DFT results

We ran r2SCAN on Zn$_2$SnO$_4$ (P$_{4122}$) doped with 1.5×10^21 cm^-3 Hf on Zn sites (6.25% substitution) (periodic array of neutral dopants, site beside 6 O, at the undoped r2SCAN lattice, site symmetry 2, no spin-orbit coupling) (remark: the same calculation in HSE06 missed its lab check; another form is close in energy, and other methods may prefer it) and found that its optical band gap widening of the undoped host with the same number of electrons in the rigid-band model is 1.912 eV, its rigid-band conductivity effective mass of the pure host at the same free-electron density is 0.591 m0 and its bare plasma frequency ω$_p$ of the pristine host under rigid-band n-type doping to the same carrier density is 2.68 eV.
When Cl_O in amorphous Ga-Zn oxide (Ga:Zn = 2:1) (at an O site originally bonded to Ga at 1.82 Å, Ga at 1.84 Å, Zn at 1.95 Å) is calculated with HSE06 (relaxed in HSE06) (remark: a learned potential made the glass; not checked against measurements; one site in one model), the O vacancy filling energy relative to ½Cl$_2$ (q = 0 empty, q = +1 filled, E$_F$ at the CBM, negative if exothermic) is -1.05 eV and the O vacancy filling energy relative to ½Cl$_2$ (q = +2 empty, q = +1 filled, E$_F$ at the CBM, negative if exothermic) is -2.25 eV.
When the reaction Ir(EtCp)(chd)* → Ir(cyclo[CH2CHCHCHCHCH])(EtCp)* + H* on Ir(100) (chd: 1,3-cyclohexadiene) is calculated with harmonic transition-state theory on rev-vdW-DF2 (remark: this method missed its lab check on barriers; an adsorbed state has a lower form, perhaps behind a barrier), the log10 of the forward rate constant in s⁻¹ at 200 °C is 6.3, the log10 of the forward rate constant in s⁻¹ at 300 °C is 7.4 and the log10 of the forward rate constant in s⁻¹ at 400 °C is 8.2.
When randomly placed Mo atoms on Ti sites in TiN (space group Fm-3m, no. 225) (12.0 per 100 lattice sites, or 24% of the Ti sites) is calculated with PBEsol, the g(E$_F$), electronic density of states per atom at the Fermi level is 0.36 states/(eV atom).
We ran RPBE ΔSCF on r2SCAN+rVV10 geometries on a surface Cu atom (bonded to 9 Cu, and to Cl of the adsorbate; level with the adsorbate-free surface's top heavy atom; one of 5 alike) beside the adsorbed product of the step WCl5 → WCl4* + Cl* on clean (111) surface of copper (coverage 1.14 per nm²) (remark: its lab check passed, but had no case like this; may be in another magnetic state; the product may have lower forms) and found that its BE(Cu 2p3/2) relative to the Fermi edge with single-line experimental calibration is 932.45 eV and its ΔBE(Cu 2p3/2) vs. the substrate peak is -0.36 eV.
When Ir migration by the vacancy mechanism in Ta2AlC (space group P63/mmc) (on Al's site, paired with a vacancy of Al) is calculated with PBEsol on r2SCAN geometries (remark: the same calculation in r2SCAN missed its lab check), the diffusion activation energy at constant vacancy concentration is 0.88 eV.
We ran r2SCAN+rVV10 on rescaled r2SCAN geometries on Ar$_\text{i}$ in Ru (space group P6$_3$/mmc, no. 194) (under 1 bar of Ar, if no compound forms) (remark: not checked against measurements; the small cell strains the interstitial, raising its energy) and found that its log10 of the equilibrium concentration of dissolved Ar in atoms per host atom at 100 °C is -197.7, its log10 of the equilibrium concentration of dissolved Ar in atoms per host atom at 400 °C is -112.8 and its log10 of the equilibrium concentration of dissolved Ar in atoms per host atom at 800 °C is -73.4.
We ran optB88-vdW//rev-vdW-DF2 on Al(C$_2$H$_5$)$_3$* → Al(C$_2$H$_5$)$_2$* + C$_2$H$_5$* on Cl-precovered, Al-terminated Al$_3$Ta(110) (7.2 Cl/nm²) (1.4 nm² cell) (remark: the same calculation in rev-vdW-DF2 missed its lab check on clean surfaces' barriers; the barrier may be far too high, as the path may not begin at the reactant's lowest pose; the surface itself rearranges; counts from the reactant's rearranged layer; the top may be too high, as its layer is in a higher form than the reactant's; may include a further rebuilding of the surface; any barrier to entering the layer is left out) and found that its transition-state level on the energy profile, with the gas-phase reactant as zero is -0.41 eV.
When a free-standing 0.78 nm thick (10-11) film of TaSi$_2$ (space group P6$_2$22, no. 180) (20 atomic layers, both faces Si-terminated and cut 0.67 Å above the next Si layer, 300 K, current along [1-210]) is calculated with PBEsol on rescaled r2SCAN geometries (remark: not checked against measurements), the ballistic conductance per unit width is 1.87 G₀/nm, the conductance per unit cross-section in the ballistic limit is 0.186 ×10¹⁵ S/m², the ballistic conductance per unit area normalised by its bulk value is 0.498 and the relative conductivity σ/σ$_{bulk}$ (constant-τ approximation, same τ for both) is 0.216.
We ran PBEsol on a 6-atom Re cluster on α-cristobalite SiO2(101) with 2.4 OSiMe3 and 2.4 OH per nm² (lowest form found, unreacted with the surface) (remark: the same calculation in r2SCAN+rVV10 missed its lab check; an atom lies within the surface; may include a change of the surface itself; includes the cost of raising sunken adatoms to the surface; rests on an intact structure that is metastable against reacting with the surface) and found that its cluster binding energy per atom vs. separated adatoms on the surface (positive = bound) is 5.03 eV.
When Rh$_\text{Ti}$ in RuTi (space group Pm-3m, no. 221) (rich limits set by the pure elements or spontaneous vacancies, ignoring other compounds) is calculated with r2SCAN (remark: not checked against measurements), the heat of solution of bulk rhodium at the Ru-rich limit is 0.97 eV and the heat of solution of bulk rhodium at the Ti-rich limit is 2.67 eV.
When antipolar orthorhombic (Pbca) ZrO2 with In on 6.25% of the cation sites and compensating vacancies on 1.56% of the O sites (clamped to the polar phase's (001) plane at 0% biaxial strain, in its own lowest orientation, one quasi-random Zr30In2O63 cell) is calculated with r2SCAN+rVV10 (remark: not checked against measurements), the total energy relative to the ferroelectric orthorhombic (Pca2_1) film is -9.6 meV per formula unit.